Calculated properties

We ran GGA-PBEsol on Sn2WO5 in C2/m and found that its net magnetic moment is 0.00 μB per atom. When α-Sr2V2O7 in P-1 is calculated with r²SCAN, the net magnetic moment is 0.00 μB per atom. We ran r²SCAN on Zr₁₂Li₃O₈N₈ in P2/m and found that its net magnetic moment is 0.00 μB per atom. We ran r²SCAN on OsScLaBaSiO₃ in P4/nmm and found that its net magnetic moment is 0.00 μB per atom. We ran HSE on CdIn2SiP4 in I-4 and found that its net magnetic moment is 0.00 μB per atom. We ran r²SCAN on NbRh in P4/mmm and found that its net magnetic moment is 0.00 μB per atom. When Nd8(CN2)3N6 in P21/m is calculated with HSE (remark: 4f moments left out), the net magnetic moment is 0.00 μB per atom. We ran r²SCAN+U on (H3O)PbFe5(HSO4)6(SO4)6 in P1 (remark: the magnetic order is undecided) and found that its net magnetic moment is 0.07 μB per atom.